Calculated properties

| Crystal | Method | Remark | Result |
|---|---|---|---|
| (50-52) twin boundary in WC-type TaN | RPBE | not checked against measurements; a lower structure may exist | grain boundary energy per unit area 2.450 J/m² |
| asymmetric 45.0° grain boundary (4 -4 1)/(-1 -14 10) (Σ99) in CsCl-type NiAl | RPBE | not checked against measurements | grain boundary energy per unit area 1.14 J/m² |
| Σ7 (312) twin boundary in B20 CoSi | PBEsol | not checked against measurements | grain boundary energy per unit area 1.266 J/m² |
| Σ9 (111)/(-1-15)[1-10] asymmetric tilt grain boundary in diamond-cubic C | r2SCAN | not checked against measurements; the boundary was relaxed in a higher electronic state | grain boundary energy per unit area 3.309 J/m²; interfacial excess volume per unit area 0.29 angstrom |
| (10-12) twin boundary of MoP with the WC structure | r2SCAN | not checked against measurements | grain boundary energy per unit area 1.36 J/m²; excess volume per unit interface area 0.09 angstrom |
| (21-34) twin boundary in hexagonal close-packed ruthenium | r2SCAN | this method missed its lab check | grain boundary energy per unit area 2.017 J/m²; excess volume per unit interface area 0.31 angstrom |
| bcc-Mo ATGB Σ3 (33-2)/(-1 -1 14) (tilt axis [1-10]) | r2SCAN | this method missed its lab check | grain boundary energy per unit area 1.291 J/m²; excess volume per unit interface area 0.14 angstrom |
| the Σ3 (111)[1-10] symmetric tilt grain boundary (coherent twin) in fcc Rh | r2SCAN | this method missed its lab check | grain boundary energy per unit area 0.133 J/m²; excess volume per unit interface area 0.00 angstrom |
| asymmetric 48.2° grain boundary (5 -7 1)/(-1 -1 1) (Σ15) in L12 Al3Li | r2SCAN | not checked against measurements | grain boundary energy per unit area 0.55 J/m² |
| the Σ31 (7-32)[11-2] symmetric tilt grain boundary in CsCl-type RuAl | r2SCAN | not checked against measurements | grain boundary energy per unit area 1.788 J/m²; excess volume per unit interface area 0.31 angstrom |
| Σ19 [1-10] symmetric tilt grain boundary with (331) boundary planes in IrAl (CsCl structure) | RPBE | not checked against measurements | grain boundary energy per unit area 1.403 J/m² |
| (11-22)[1-100] symmetric tilt grain boundary in AlB2-type TiB2 | RPBE | not checked against measurements | grain boundary energy per unit area 2.149 J/m² |
| Σ99 (771)[1-10] symmetric tilt grain boundary in rock-salt TiN | PBEsol | not checked against measurements; a lower structure may exist | grain boundary energy per unit area 1.902 J/m² |
| the Σ5 (001) twist grain boundary in diamond-cubic Si | PBEsol | not checked against measurements | grain boundary energy per unit area 0.676 J/m² |
| Σ9 CSL boundary in fcc Ir (asymmetric tilt, (552)/(-1-12) planes, [1-10] axis) | r2SCAN | this method missed its lab check | grain boundary energy per unit area 1.434 J/m²; excess volume per unit interface area 0.29 angstrom |
| Σ51 (551)[1-10] symmetric tilt grain boundary in bcc W | RPBE | the same calculation in r2SCAN missed its lab check; may depend on the cell's size | grain boundary energy per unit area 2.104 J/m² |
| Σ85 (920)[001] symmetric tilt grain boundary in fcc Al | RPBE | the same calculation in r2SCAN missed its lab check | grain boundary energy per unit area 0.516 J/m² |
| asymmetric tilt grain boundary in fcc Cu with tilt axis [111], θ = 33.3° and GB planes (-1 7 -6)/(-2 3 -1) | r2SCAN | not checked against measurements | grain boundary energy per unit area 1.02 J/m² |
| the asymmetric 40.5° grain boundary (5 -14 3)/(-5 -13 6) (Σ23) in bcc Ta | r2SCAN | not checked against measurements | grain boundary energy per unit area 1.39 J/m² |
| asymmetric 35.4° grain boundary (1 -4 1)/(-11 -4 5) (Σ27) in fcc Au | PBEsol | not checked against measurements; sensitive to the k-points | grain boundary energy per unit area 0.6 J/m² |
| Σ19 (331)[1-10] symmetric tilt grain boundary in rock-salt MgO | r2SCAN | not checked against measurements | grain boundary energy per unit area 2.281 J/m²; interfacial excess volume per unit area 0.46 angstrom |
| the Σ51 (551)[1-10] symmetric tilt grain boundary in fcc Ag | r2SCAN | this method missed its lab check | grain boundary energy per unit area 0.457 J/m²; excess volume per unit interface area 0.29 angstrom |
| non-symmetric (9 -1 2)/(0 1 -5) boundary between C11b MoSi2 crystallites misoriented by 91° | r2SCAN | not checked against measurements | grain boundary energy per unit area 2.23 J/m² |
| the Σ13 (431)[-111] symmetric tilt grain boundary in bcc Fe | r2SCAN | this method missed its lab check; r2SCAN probably overstates its magnetism | grain boundary energy per unit area 1.300 J/m²; interfacial excess volume per unit area 0.18 angstrom |